Within PBEsol, Yb2RbTlS2Se2 (R3m) (1 + 1 superlattice) is found to have a calculated energy gap of 0.0 eV. ZrWN2 (P-3m1) was studied in SevenNet-0 (machine-learned potential), where its Hill shear modulus equals 91.83 GPa, its E_VRH equals 254.6 GPa, its elastic stiffness coefficient c11 equals 497.1 GPa, its elastic stiffness coefficient c12 equals 310.1 GPa, its elastic stiffness coefficient c13 equals 268.9 GPa and its elastic stiffness coefficient c33 equals 691.6 GPa. A two-dimensional structure of SnBiSbS4 was studied in rev-vdW-DF2 (remark: doubtful), where its IP equals 6.1 eV. ordered Ga0.5Al0.5As0.5P0.5 (R3m) (4 + 4 superlattice) was studied in PBE+D3, where its calculated energy gap equals 1.1 eV. Within LAK, ordered GeS0.5Se0.5 (Cm) (remark: doubtful) is found to have a m_e* of 0.27 m_e. As measured, ZnTe (F-43m) has a hole mass of 0.68 m_e. hexagonal zinc telluride (P63mc) was studied in GLLB-SC, where its direction-averaged hole mass m_h (harmonic mean) equals 0.243 m_e. TiGeSi (F222) was studied in PBE, where its formation energy per atom equals -0.5 eV/atom. Within r2SCAN, ordered Zn0.5Cd0.5S (Pmmn) (2 + 2 superlattice) is found to have a mean Zn–neighbor distance (6 nearest neighbors) of 2.573 angstrom. Within PET-MAD-S 1.6 (machine-learned potential), Hf2CN (P4/mmm) (1 + 1 superlattice) is found to have a volume per atom of 12 Å3/atom. ordered Ba0.5Sr0.5O2 (C2/m) (2 + 2 superlattice) was studied in PBEsol, where its calculated energy gap equals 2.4 eV. ZrSnSe4 (P2/m) was studied in r²SCAN+rVV10 (remark: doubtful), where its average DOS within approximately ±0.4 eV of the Fermi level equals 0.183 states/eV per atom. Within LDA, a two-dimensional structure of Cd2AsBr (two layers, parallel, Cd over Br) (remark: doubtful) is found to have a work function of 4.8 eV. CuIr (P4/mmm) (1 + 1 superlattice) was studied in BLYP, where its average DOS within approximately ±0.4 eV of the Fermi level equals 1.382 states/eV per atom, its direction-averaged ω_p equals 7.361 eV, its in-plane Drude plasma frequency equals 7.987 eV, its Drude ħω_p (c-axis component) equals 5.913 eV, its ρ_0λ averaged over transport directions equals 4.498 10⁻¹⁶ Ω m² and its ab-plane ρ × λ equals 4.037 10⁻¹⁶ Ω m². A two-dimensional structure of Sc2SeTe2 (two layers, turned 180°, Te over Se) was studied in HSE03 (remark: doubtful), where its IP equals 5.6 eV. A two-dimensional structure of CoO2 (cobalt(IV) oxide) was studied in r²SCAN+rVV10, where its average DOS within approximately ±0.2 eV of the Fermi level equals 0.656 states/eV per atom, its spin polarization near E_F equals -99.97 % and its maximum atom-resolved spin moment equals 0.732 μB. Within r2SCAN, HfSiO4 (Cmmm) is found to have a direction-averaged hole mass m_h (harmonic mean) of 1.717 m_e.